{"formula": "Zr2Cr2CN3", "sg": "Imm2", "case": "on the lattice of Zr2Mo2CN3", "xc": "GGA-PBEsol", "density of states within about 0.2 eV of the Fermi level [states/eV per atom]": 0.505, "spin polarisation near the Fermi level [%]": -25.22, "largest spin moment on one atom [μB]": 0.604}
{"formula": "GeSeTe", "case": "2D slab, -1% biaxial strain in its plane", "xc": "WC", "density of states within about 0.2 eV of the Fermi level [states/eV per atom]": 0.541}
{"formula": "TaAg2Cu", "sg": "P4/mmm", "xc": "HSE", "density of states within about 0.2 eV of the Fermi level [states/eV per atom]": 0.395, "mean Fermi velocity [10⁵ m/s]": 7.371}
{"formula": "Mn5ZnGa4", "sg": "P4/mmm", "case": "+0.8% biaxial strain in the (001) plane", "xc": "SOGGA11", "density of states within about 0.2 eV of the Fermi level [states/eV per atom]": 0.555, "spin polarisation near the Fermi level [%]": -26.69, "largest spin moment on one atom [μB]": 2.419}
{"formula": "Sr2AgMg", "sg": "P21/m", "xc": "HSE", "density of states within about 0.2 eV of the Fermi level [states/eV per atom]": 0.692}
{"formula": "IrO2", "sg": "R-3m", "xc": "rev-vdW-DF2", "remark": "doubtful: the average over energy may be far from the value at the Fermi level itself, and can even change the other way", "density of states within about 0.2 eV of the Fermi level [states/eV per atom]": 0.886}
{"formula": "Zn2InSb2", "sg": "I4/mmm", "case": "+2.4% biaxial strain in the (110) plane, other dimensions held", "xc": "HSE12s", "density of states within about 0.2 eV of the Fermi level [states/eV per atom]": 0.282, "energy relative to the unstrained cell [meV/atom]": 6.436, "mean in-plane stress, positive in tension [GPa]": 1.528}
{"formula": "CaIrInSn", "sg": "Cmc21", "case": "at 2 GPa", "xc": "HSE", "density of states within about 0.2 eV of the Fermi level [states/eV per atom]": 0.372}
{"formula": "HfZrTaS6", "sg": "P3m1", "xc": "r²SCAN+rVV10", "density of states within about 0.2 eV of the Fermi level [states/eV per atom]": 0.288}
{"formula": "V5RhIn2", "sg": "P-4m2", "case": "+1.5% shear strain between [100] and [001]", "xc": "GGA-PBEsol", "density of states within about 0.2 eV of the Fermi level [states/eV per atom]": 0.764, "energy relative to the unstrained cell [meV/atom]": 0.358, "shear stress [GPa]": 0.578}
{"formula": "Ta5W3", "sg": "R32", "case": "+2% uniaxial strain along [0001]", "xc": "r²SCAN+rVV10", "density of states within about 0.2 eV of the Fermi level [states/eV per atom]": 1.013}
{"formula": "CuInSe2", "sg": "R-3m", "case": "+3% biaxial strain in the (0001) plane", "xc": "GGA-PBEsol", "density of states within about 0.2 eV of the Fermi level [states/eV per atom]": 0.517, "mean Fermi velocity [10⁵ m/s]": 4.596, "energy relative to the unstrained cell [meV/atom]": 12.97, "mean in-plane stress, positive in tension [GPa]": 3.357}